Calculated properties

TiN(001)/amorphous Al₂O₃/TiN(001) with an excess of 5.2 O atoms nm⁻², O atom (bonded to 3 Al at 1.73 to 1.90 Å; 2.8 Å from the defect's centre; 3.5 Å into the amorphous Al2O3 from the electrode's outer plane) at interstitial O (1.7 Å into the amorphous Al2O3 from the electrode's outer plane) in a stack; LAK ΔSCF on r2SCAN geometries (remark: atoms' shifts narrowly missed their lab check; one small model of the interface; the stack has a lower, rebuilt form; includes a wider rearrangement of the stack; atoms move off their sites); ΔEB(O 1s) relative to the same atom in the defect-free system 0.04 eV
hydroxyl-terminated α-Al₂O₃(0001) at a bridging OH coverage of 15.3 nm⁻², O atom (in C4H10O2Si; bonded to C and Si; accepting an H bond from O; one of 2 alike) of the adsorbed product of the step O-H* + O-Si(OEt)3* → (O)2Si(OEt)2* + EtOH (earlier: Si(OEt)4 binds at O-H and loses OEt as EtOH), surface coverage 0.73 nm⁻²; r2SCAN ΔSCF on r2SCAN+rVV10 geometries (remark: not checked against measurements; the product may have lower forms); O 1s core-level shift (CLS) referenced to O bonded to C and Si in gas-phase tetraethoxysilane -0.91 eV; initial-state part of the O 1s shift (relative to O bonded to C and Si in gaseous Si(OEt)4) -0.08 eV; final-state (screening) part of the O 1s shift (relative to O bonded to C and Si in gaseous Si(OEt)4) -0.83 eV
α-cristobalite SiO₂(101) surface with 4.9 single silanol groups per nm², O atom (in C5H5FeO3; bonded to 2 O) of the adsorbed product of the step O-Fe(C5H5)* + O3 → O-Fe(C5H5O3)* (earlier: FeCp2 binds at O-H and loses Cp as CpH), surface coverage 0.61 nm⁻²; PBEsol ΔSCF on r2SCAN+rVV10 geometries (remark: not checked against measurements; the product may have lower forms; less sure, as electrons probably drifted into a level that the hole pulls down); core-level shift of O 1s with respect to the O bonded to 2 O in gaseous O₃ -6.86 eV
monoclinic hafnium(IV) oxide (space group P2₁/c), Ca at the Hf position paired with interstitial Cu, charge -1, atom: O with 1 Cu at 1.97 Å, 2 Hf at 2.04 to 2.10 Å and 1 Ca at 2.30 Å, 2.0 Å from the defect; r2SCAN ΔSCF (remark: such values missed their lab check); ΔEB(O 1s) relative to the same site in the perfect lattice -0.31 eV; O 1s XPS chemical shift vs. the mean of all oxygen sites in the defect-free crystal -0.56 eV; initial-state contribution to the O 1s core-level shift relative to the same site in the perfect crystal -0.23 eV; final-state contribution to the O 1s core-level shift relative to the same site in the perfect crystal -0.08 eV
a-HfO₂ on a-InGaZn₄O₇, O atom (bonded to 3 Hf at 1.95 to 2.24 Å; 5.6 Å into the amorphous HfO2 from the interface) in a stack; HSE06 ΔSCF (remark: atoms' shifts narrowly missed their lab check; one small model of the interface); ΔEB(O 1s) referenced to the average line position inside the a-HfO₂ layer 0.34 eV
amorphous indium-gallium oxide (1:1 In:Ga), O atom (neighbours Ga at 1.88 Å (which has 4 O), In at 2.04 Å (4 O), In at 2.18 Å (5 O); 2.31 Å from the defect) at an O vacancy holding one H (charge +1; as H on metal; the missing O was bonded to 3 In and 1 Ga; nearest metals In at 2.0 Å, In at 2.1 Å, Ga at 2.4 Å, In at 2.6 Å and In at 3.8 Å); LAK ΔSCF on r2SCAN geometries (remark: not checked against measurements; a learned potential made the glass; without the cell's charged background, about 0.2 eV higher per unit of positive charge); core-electron binding energy shift ΔCEBE of O 1s from the O mean in the defect-free film 0.27 eV
amorphous Al2O3 on amorphous InGaZn4O7, O atom (bonded to 3 Al at 1.76 to 1.80 Å; 1.9 Å into the amorphous Al2O3 from the interface) in a stack; HSE06 ΔSCF (remark: atoms' shifts narrowly missed their lab check; one small model of the interface); ΔEB(O 1s) referenced to the average line position inside the a-Al₂O₃ layer 0.85 eV
amorphous indium-zinc oxide (1:5 In:Zn), O atom (of those within 4 Å) whose 1s level changes most at an O vacancy holding two H (charge 0); HSE06 ΔSCF on r2SCAN geometries (remark: not checked against measurements; a learned potential made the glass); mean O 1s core-level binding-energy shift over 6 sites (relative to the O mean in the defect-free film) -0.39 eV; O 1s core-level shift (CLS) from the mean O 1s BE of the defect-free film, minimum across 6 sites -0.84 eV; O 1s binding energy minus its mean over O atoms in the defect-free film, highest of 6 sites 0.18 eV; 1σ of the O 1s CLS (N = 6 sites) 0.36 eV
amorphous In-Zn oxide (In:Zn = 5:1), O atom (neighbours In at 2.10 Å (which has 5 O), In at 2.11 Å (6 O), In at 2.19 Å (6 O); 2.38 Å from the defect) at interstitial H (charge -1; as H on metal; nearest metals In at 1.8 Å, In at 2.1 Å, In at 2.8 Å, In at 3.1 Å and In at 3.2 Å); LAK ΔSCF on r2SCAN geometries (remark: not checked against measurements; a learned potential made the glass; usually not the lowest form at this charge; without the cell's charged background, about 0.2 eV higher per unit of positive charge); core-electron binding energy shift ΔCEBE of O 1s from the O mean in the defect-free film -1.03 eV
amorphous In-Ga-Zn-O (In:Ga:Zn = 1:1:4), O atom (neighbours Zn at 1.84 Å (which has 3 O), Zn at 1.96 Å (5 O), In at 2.13 Å (5 O)), pristine, quenched model 5; LAK ΔSCF on r2SCAN geometries (remark: not checked against measurements; a learned potential made the glass); core-electron binding energy shift ΔCEBE of O 1s from the O mean in the defect-free film -0.22 eV
hexagonal lanthanum sesquioxide (space group P-3m1), Ge at the La position, charge -3, atom: O with 1 Ge at 2.09 Å and 5 La at 2.60 to 2.90 Å, 2.1 Å from the defect; PBEsol ΔSCF on r2SCAN geometries (remark: such values missed their lab check); ΔEB(O 1s) relative to the same site in the perfect lattice 0.31 eV; O 1s XPS chemical shift vs. the mean of all oxygen sites in the defect-free crystal 0.05 eV
amorphous In-Ga-Zn-O (In:Ga:Zn = 3:2:1), O atom (neighbours Zn at 1.98 Å (which has 4 O), In at 2.09 Å (5 O), In at 2.15 Å (5 O), In at 2.43 Å (5 O); 2.58 Å from the defect) at interstitial H (charge -1; as H on metal; nearest metals Zn at 1.8 Å, In at 1.8 Å, In at 2.7 Å, Zn at 3.3 Å and Zn at 3.3 Å); LAK ΔSCF on r2SCAN geometries (remark: not checked against measurements; a learned potential made the glass; usually not the lowest form at this charge; without the cell's charged background, about 0.2 eV higher per unit of positive charge); core-electron binding energy shift ΔCEBE of O 1s from the O mean in the defect-free film -0.20 eV